Relaxed structures from a DFT study of these cases:
- C on O's site with added H near the interface of amorphous Al2O3 on amorphous In3GaZn2O8
- C on O's site near the interface of amorphous Al2O3 on amorphous In3GaZn2O8

They can include metastable forms and reference structures, such as a clean host or a free molecule. Learned potentials proposed many of the starting structures, and made any amorphous part.

A periodic cell (Al52Ga10In30O158Zn20), relaxed in r2SCAN:
270
Lattice="11 0 0 0 11 0 0 0 26.1985" pbc="T T T"
O 7.577 9.486 0.241
O 0.362 10.049 0.193
In 8.247 3.488 0.511
In 2.623 3.783 0.665
O 5.609 7.21 0.66
Zn 6.936 0.217 0.848
Zn 3.588 0.393 0.765
Ga 5.798 5.323 1.049
O 9.31 5.13 1.074
In 3.519 7.512 1.081
O 1.36 7.723 1.124
In 9.434 9.121 1.09
O 6.021 3.122 1.167
O 3.925 5.263 1.402
In 0.164 6.011 1.415
Zn 0.108 2.463 1.632
O 3.307 9.72 1.734
O 9.248 2.257 1.825
O 3.333 2.062 1.925
Zn 1.373 9.727 1.931
O 1.105 4.035 2.266
O 9.529 7.494 2.389
O 5.89 0.134 2.485
O 0.909 0.839 2.599
O 8.918 10.526 2.634
O 6.624 5.635 2.74
Zn 8.564 5.737 2.761
In 5.367 2.146 2.873
O 4.009 7.337 3.142
Zn 4.175 5.269 3.385
Ga 2.389 1.58 3.502
In 4.396 9.565 3.545
Ga 10.39 0.128 3.57
O 0.653 6.549 3.639
O 0.303 9.462 3.583
Zn 8.988 2.72 3.673
O 7.228 1.99 3.976
O 9.594 4.519 4.104
Ga 10.261 7.769 4.105
O 4.762 3.623 4.221
O 6.239 8.988 4.246
O 3.675 0.494 4.32
Zn 2.422 7.229 4.33
In 7.361 10.757 4.26
In 0.754 4.504 4.37
In 6.472 6.924 4.506
O 10.152 1.502 4.75
O 2.692 5.381 4.788
O 1.843 2.668 4.888
O 8.584 7.145 4.954
O 3.104 8.846 5.237
Zn 1.306 9.505 5.288
In 6.506 2.822 5.739
O 6.909 4.947 5.676
O 8.921 10.232 5.665
O 10.923 8.151 5.842
O 6.412 0.528 6.102
In 3.431 4.017 6.061
In 8.98 5.056 6.075
O 5.154 6.912 6.114
Zn 4.414 0.527 6.151
Zn 1.382 1.706 6.583
O 4.638 2.432 6.637
O 0.205 4.87 6.567
O 0.938 10.812 6.619
In 9.533 0.976 6.732
O 8.438 2.956 6.744
In 8.796 8.472 6.867
Zn 0.375 6.757 7.113
In 4.191 8.384 7.16
Zn 5.92 5.583 7.283
O 2.243 3.151 7.595
O 9.34 6.499 7.566
O 1.91 7.954 7.778
O 4.325 10.423 7.819
O 7.009 8.776 7.945
O 10.995 1.886 8.041
O 4.213 4.877 8.025
Ga 0.864 9.559 7.997
In 6.566 10.867 8.196
In 0.482 3.895 8.546
O 10.181 9.019 8.502
O 8.517 0.754 8.553
In 4.084 2.8 8.687
In 7.873 2.885 8.81
O 6.89 4.847 8.804
O 5.941 1.848 9.006
O 4.589 7.682 9.121
Zn 8.509 5.836 9.192
O 9.607 4.181 9.537
O 1.512 10.233 9.542
Zn 0.898 1.09 9.642
Zn 2.376 7.597 9.62
O 2.843 1.613 9.95
In 4.808 5.656 10.005
In 3.539 10.583 10.077
Ga 10.191 8.216 10.214
In 6.546 8.312 10.155
O 0.566 7 10.329
O 6.899 10.363 10.288
O 8.572 7.325 10.379
O 1.335 4.021 10.524
O 4.444 3.659 10.673
In 8.793 0.236 10.761
O 7.929 2.322 10.87
Zn 5.966 2.323 10.969
O 10.6 1.456 11.064
O 6.201 6.492 11.219
O 3.151 6.796 11.191
Ga 2.769 3.085 11.451
In 9.528 3.441 11.538
O 10.025 9.534 11.451
In 1.426 5.727 11.833
Zn 7.942 6.434 12.106
In 3.763 8.602 12.264
O 5.805 8.94 12.27
O 5.531 1.346 12.482
O 2.188 1.686 12.55
Zn 6.492 10.722 12.675
Ga 0.415 1.388 12.752
O 2.798 4.434 12.821
O 8.534 4.759 12.839
O 8.43 0.011 12.877
O 10.658 3.023 13.267
Ga 9.525 9.354 13.282
O 8.296 7.827 13.395
Zn 4.341 5.3 13.584
O 0.25 5.812 13.607
O 2.894 10.187 13.65
O 5.908 4.18 13.752
O 4.162 7.298 13.896
O 10.889 0.196 13.99
Ga 5.719 2.334 14.065
O 0.463 8.693 14.09
In 6.404 8.235 14.192
Al 7.666 4.239 14.328
In 3.347 1.464 14.372
Al 10.795 4.305 14.439
O 7.589 2.437 14.56
O 6.296 10.257 14.685
Al 0.549 7.106 14.795
O 3.692 9.894 14.825
In 8.924 0.804 14.941
O 9.116 9.709 15.07
Al 1.031 10.179 15.073
O 9.351 4.408 15.476
O 1.769 0.816 15.643
O 7.217 5.522 15.572
O 2.814 9.113 15.642
O 0.951 3.974 15.735
O 1.961 6.575 15.683
Al 3.627 7.359 15.694
O 4.08 5.484 15.815
O 10.22 7.064 15.954
O 5.574 7.495 16.029
Al 2.449 4.851 16.29
Al 8.735 6.162 16.34
Al 6.167 10.901 16.279
O 5.337 1.407 16.355
Al 9.663 8.753 16.387
Al 1.216 2.288 16.49
O 3.012 3.076 16.488
Al 5.683 5.662 16.503
O 10.365 2.034 16.558
O 0.227 9.647 16.706
O 7.851 0.224 16.772
O 8.165 7.895 16.891
Al 9.486 3.468 17.14
Al 4.53 2.639 17.231
O 5.488 9.668 17.376
O 5.595 4.042 17.457
Al 6.512 8.116 17.5
O 3.644 7.668 17.692
O 7.935 2.817 17.831
O 8.83 5.108 17.814
O 2.217 5.177 18.081
O 6.473 6.253 18.086
Al 7.907 1.121 18.24
Al 3.983 9.322 18.222
O 2.65 10.424 18.199
Al 7.15 4.382 18.251
O 1.403 2.335 18.423
Al 0.848 9.646 18.387
Al 2.524 6.816 18.742
O 4.101 1.908 18.829
O 10.341 3.483 18.934
O 1.255 8.001 18.958
O 6.522 0.526 19.149
Al 2.508 0.994 19.067
Al 1.069 4.282 19.133
O 10.102 9.104 19.112
O 9.286 0.867 19.303
O 6.737 8.453 19.262
O 0.722 0.141 19.43
Al 10.826 1.773 19.373
O 0.088 5.742 19.472
Al 7.17 6.761 19.74
Al 9.408 5.046 19.773
Al 10.629 7.478 19.814
Al 5.36 1.562 19.991
O 7.454 4.701 19.971
O 8.903 6.806 19.961
O 4.416 9.316 20.066
Al 9.464 10.327 20.198
O 3.363 6.632 20.317
Al 6.31 9.921 20.257
O 2.786 0.805 20.83
O 1.908 4.123 20.765
O 5.888 6.367 20.929
O 7.933 10.188 21.013
O 0.378 1.895 21.102
O 6.03 2.796 21.053
Al 4.737 7.726 21.158
Al 1.044 0.148 21.334
O 5.389 0.356 21.303
Al 6.144 4.621 21.385
O 9.777 4.608 21.496
Al 2.93 5.41 21.511
O 0.061 7.437 21.548
O 2.002 9.613 21.52
Al 3.685 10.38 21.501
O 10.431 10.413 21.647
O 6.075 8.805 21.884
Al 1.333 2.991 22.039
O 4.344 4.537 22.174
Al 1.616 8.057 22.341
Al 6.52 1.614 22.415
Al 0.003 5.735 22.37
O 3.593 8.055 22.522
O 1.792 6.178 22.621
Al 7.495 9.552 22.599
O 8.184 2.266 22.749
Al 8.839 4.109 22.943
O 7.178 4.831 22.879
O 2.721 2.46 23.078
O 0.515 3.962 23.232
Al 10.455 10.023 23.346
O 3.913 10.807 23.3
O 1.007 0.399 23.36
O 8.946 8.928 23.421
O 6.875 0.034 23.465
Al 4.125 3.427 23.556
O 5.56 2.386 23.722
O 9.758 5.889 23.658
Al 2.626 0.847 23.831
O 0.687 8.75 23.825
O 4.962 6.295 24.197
Al 4.126 7.79 24.172
Al 8.677 1.635 24.338
Al 6.564 5.733 24.285
Al 5.342 10.71 24.346
Al 9.243 7.399 24.36
O 9.848 0.324 24.544
O 9.339 3.394 24.633
O 7.545 7.129 24.81
O 5.364 9.005 24.773
Al 0.098 3.815 24.929
O 4.037 3.381 25.344
O 2.795 8.008 25.298
Al 0.528 0.582 25.351
O 2.34 0.613 25.519
Al 5.685 2.512 25.621
Al 0.992 8.377 25.591
O 7.49 1.754 25.668
O 6.666 4.638 25.666
O 5.188 0.696 25.825
O 10.235 7.75 25.777
Al 6.562 8.216 25.819
O 0.417 2.299 25.856
O 1.053 4.925 25.913
